DFT results

| crystal | space group | system | functional | remark | result |
|---|---|---|---|---|---|
| SnGe11Si4 | P1 | - | r2SCAN-L | - | mean density of states in a window of roughly ±0.4 eV centred on E_F 0.047 states/eV per atom |
| Ti3Te2 | #139 | neutral missing Ti atom (10-fold site), calculated in a cell of 45 atoms | HSE12s | - | mean density of states in a window of roughly ±0.4 eV centred on E_F 0.542 states/eV per atom |
| half-Heusler LiMgN | - | (110) face, 8.8 Å thick film | r2SCAN+rVV10 | - | ionization potential (IP) 4.29 eV |
| Al3N2As | #156 | - | HSE06 hybrid DFT | - | mean density of states in a window of roughly ±0.4 eV centred on E_F 0.067 states/eV per atom |
| SnBr2 | P63/m | (0001) surface, 8.8 Å film | DFT (PBEsol) | - | surface formation energy 0.14 J/m2 |
| Mg2Ni3B | #166 | neutral Ni-on-Mg antisite, 24-atom host supercell, chemical potentials taken from the elemental phases | MACE-MPA-0 (machine-learned potential) | - | formation energy E_f 0.57 eV |
| YAu3Ga2 | C2/m | (100) surface, 22.9 Å film | WC | - | WF 4.39 eV |
| Ni2Cu2In3 | #42 | - | PET-OMat-S (machine-learned potential) | - | atomic volume 15.5 Å3/atom |
| La3Pt3InSn2 | #38 | - | MACE-MPA-0 (machine-learned potential) | - | formation energy from the elements -1.06 eV/atom |
| Sr2Au4ZnGe3 | P-4m2 | neutral Au vacancy (site 2 of 3), 30-atom cell, from the pure elements | DFT (PBEsol) | - | formation energy E_f 0.97 eV |
| CoPt2 | #139 | (100) face, 6.7 Å thick film | MACE-MPA-0 (machine-learned potential) | - | surface formation energy 2.11 J/m2 |
| PbCdSn2Te4 | P2/m | neutral Pb vacancy, 32-atom cell, from the pure elements | HSE06 hybrid DFT | doubtful: it includes the strain energy of another functional's geometry | formation energy E_f 1.45 eV |
| Hf2Zr3Rh3 | #71 | (100) face, 8.5 Å thick film | HSE06 hybrid DFT | - | mean density of states in a window of roughly ±0.2 eV centred on E_F 0.481 states/eV per atom |
| ordered ZrRhIn0.75Ga0.25 | #44 | - | HSE06 hybrid DFT | doubtful: it includes the strain energy of another functional's geometry | mixing energy relative to ZrRhGa and ZrRhIn in the P-6m2 structure 6.884 meV per atom |
| AuSn2Sb | #166 | - | DFT (PBEsol) | - | formation energy from the elements -0.10 eV/atom |
| 2H-NbSe2 | P63/mmc | - | r2SCAN+D3(BJ) | doubtful: a reported test of magnetic order or of stability may not show what is said of it | mean density of states in a window of roughly ±0.4 eV centred on E_F 0.713 states/eV per atom |
| NiAg2Zn5 | #139 | (100) face, 6.0 Å thick film | DFT (PBEsol) | - | WF 4.63 eV |
| CaMgIn | P31m | neutral Mg-on-Ca antisite, 27-atom cell, from the pure elements | SevenNet-l3i5 (machine-learned potential) | doubtful: it relaxed to a cell whose proportions differ from the given one's by over 8% | formation energy E_f 0.88 eV |
| HfGeSi2O8 | Cmm2 | (100) surface, 9.2 Å film | HISS | - | ionization potential (IP) 8.83 eV |
| Hf6Fe5Ni | Immm | neutral Hf-on-Fe antisite (site 2 of 3), 24-atom cell, from the pure elements | HSE06 hybrid DFT | doubtful: it includes the strain energy of another functional's geometry | formation energy E_f 3.35 eV |
| Sr2ZnO3 | Pnma | P substituting for O (site 1 of 3), 1 in 24 | r2SCAN meta-GGA | - | total magnetic moment per cell 1 Bohr magnetons; maximum atom-resolved spin moment 0.386 Bohr magnetons |
| AgH2SO5 | #2 | neutral missing Ag atom (site 1 of 2), 36-atom host supercell, chemical potentials taken from the elemental phases | DFT (PBEsol) | - | formation energy E_f 1.11 eV |
| CrSeBr | #59 | 2D form, 1-layer slab | rVV10 | - | ionization potential (IP) 6.04 eV |
| cubic Ca2Sn | Fm-3m | P substituting for Sn, 1 in 8 | vdW-DF-C09 | doubtful: the moment doesn't fit the electron count, so bands are partly filled on this k-mesh | total magnetic moment per cell 0.661 Bohr magnetons; maximum atom-resolved spin moment 0.051 Bohr magnetons |
| ScPb2BiO6 | P21/c | (010) surface, 8.8 Å film | HISS+SOC | - | ionization potential (IP) 6.98 eV |
| Sn2HgBi2 | P4/mbm | (100) surface, 12.9 Å film | HSEsol+SOC | doubtful | WF 4.09 eV |
| Sr4As2Te | #141 | neutral Te-on-As antisite, calculated in a cell of 28 atoms | HSE06 hybrid DFT | - | computed width of the largest electronic gap close to E_F 1.700 eV; computed ε(lowest unoccupied) − ε(highest occupied) 0.000 eV |
| LaPtGa2 | #63 | (100) face, 8.7 Å thick film | MACE-MPA-0 (machine-learned potential) | - | surface formation energy 0.98 J/m2 |
| La2GeBr2 | #164 | neutral Br self-interstitial, 35-atom host supercell, chemical potentials taken from the elemental phases | HSE06+D3(BJ) | doubtful: it includes the strain energy of another functional's geometry | formation energy E_f -0.82 eV |
| TiAl2 | I41/amd | - | DFT (PBEsol) | - | formation energy from the elements -0.44 eV/atom |
| Zr3AuC | #63 | neutral missing Zr atom (15-fold site), calculated in a cell of 30 atoms | SG4 | - | mean density of states in a window of roughly ±0.4 eV centred on E_F 0.746 states/eV per atom |
| CaZn | #221 | (110) face, 15.3 Å thick film | HSE06 hybrid DFT | - | mean density of states in a window of roughly ±0.2 eV centred on E_F 0.632 states/eV per atom |